Computed values

Crystal & Symmetry & Theory & Remark & Energy of mixing from TiO2 and GeO2 in the P3221 structure [meV/atom] \\
\hline
TiGe$_{2}$O$_{6}$ & C2 & r²SCAN & doubtful: the cell and its end members may not have kept one structure & -2.890 \\